{"compound": "Re on W's site in amorphous W4N", "system": "mean over sites", "method": "r²SCAN", "remark": "not checked against measurements; a learned potential made the glass", "substitution energy (against bulk Re and bulk W) [eV]": -0.21}
{"compound": "Si/Ti-terminated C54-TiSi2(131) surface with one top-plane Si atom replaced by Mg", "system": "axes a < b < c, Mg relaxes off the site", "method": "rev-vdW-DF2", "remark": "this method missed its lab check on pure metals", "substitution energy (Mg taken from solid Mg, Si returned to solid Si) [eV]": 0.61, "segregation energy (from the like site 4.6 Å deep, negative if this site is favored) [eV]": -0.91}
{"compound": "substitutional H at a site 4.6 Å below the Mo(100) surface", "system": "H sits at the side of the vacancy, whose formation is included", "method": "RPBE on rescaled rev-vdW-DF2 geometries", "remark": "the same calculation in rev-vdW-DF2 missed its lab check on pure metals", "substitution energy (H taken from gaseous ½ H2, Mo returned to solid Mo) [eV]": 2.92}
{"compound": "amorphous Ru46W28N26 with one W atom replaced by Re", "system": "mean over sites", "method": "PBEsol on r2SCAN geometries", "remark": "not checked against measurements; a learned potential made the glass; only 2 sites gave a value", "substitution energy (against bulk Re and bulk W) [eV]": 0.68}
{"compound": "Nb-doped Rh(110) (one substitutional Nb in the topmost layer)", "method": "rev-vdW-DF2", "remark": "this method missed its lab check on pure metals", "substitution energy (Nb taken from solid Nb, Rh returned to solid Rh) [eV]": -1.69, "segregation energy (from the like site 5.2 Å deep, negative if this site is favored) [eV]": 0.20}
{"compound": "substitutional Sc at a site 1.9 Å below the Pd(100) surface", "method": "rev-vdW-DF2", "remark": "this method missed its lab check on pure metals", "substitution energy (Sc taken from solid Sc, Pd returned to solid Pd) [eV]": -3.97, "segregation energy (from the like site 3.9 Å deep, negative if this site is favored) [eV]": -0.21}
{"compound": "Pd in place of one Ru atom 4.6 Å below the Ru(10-10) surface", "method": "r2SCAN+rVV10 on rescaled rev-vdW-DF2 geometries", "remark": "the same calculation in rev-vdW-DF2 missed its lab check on pure metals", "substitution energy (Pd taken from solid Pd, Ru returned to solid Ru) [eV]": 0.49}
{"compound": "Nb_Mo in MoSi2(112) (tetragonal, Si-terminated, site depth 1.1 Å)", "method": "BEEF-vdW on rescaled rev-vdW-DF2 geometries", "remark": "the same calculation in rev-vdW-DF2 missed its lab check on pure metals", "substitution energy (Nb taken from solid Nb, Mo returned to solid Mo) [eV]": 0.06, "segregation energy (from the like site 5.0 Å deep, negative if this site is favored) [eV]": -0.24}